1. Cs4O5At (space group I4, #79), neutral Cs vacancy, simulation box of 30 atoms: r2SCAN mean outward shift of the defect site's first shell of neighbours 0.195 Å, largest shift of a host atom 0.430 Å
2. Hf2Rh (space group Fd-3m), neutral Rh vacancy, 24-atom cell: r2SCAN mean outward shift of the defect site's first shell of neighbours -0.197 Å, largest shift of a host atom 0.370 Å
3. FeCo (space group P-6m2, #187), neutral Fe vacancy, simulation box of 36 atoms: r2SCAN mean outward shift of the defect site's first shell of neighbours -0.050 Å, largest shift of a host atom 0.053 Å
4. ordered In0.5Ga0.5P0.5Sb0.5 (space group I2_12_12_1, #24), neutral Ga-on-Sb antisite defect, simulation box of 32 atoms: r2SCAN mean outward shift of the defect site's first shell of neighbours -0.121 Å, largest shift of a host atom 0.144 Å
5. Pd6MoTi (space group Pmm2, #25), neutral Mo-on-Ti antisite defect, simulation box of 32 atoms: r2SCAN mean outward shift of the defect site's first shell of neighbours -0.007 Å, largest shift of a host atom 0.017 Å
6. Nb2Ba3S7 (space group I4/mmm, #139), neutral S vacancy (site 1 of 3), simulation box of 24 atoms: r2SCAN mean outward shift of the defect site's first shell of neighbours 0.354 Å, largest shift of a host atom 0.354 Å
7. rock-salt lead polonide, neutral Po-on-Pb antisite defect, simulation box of 32 atoms: r2SCAN mean outward shift of the defect site's first shell of neighbours 0.018 Å, largest shift of a host atom 0.018 Å
8. In3HfSc2 (space group P4/mmm, #123), neutral Sc vacancy, simulation box of 24 atoms: r2SCAN mean outward shift of the defect site's first shell of neighbours -0.027 Å, largest shift of a host atom 0.059 Å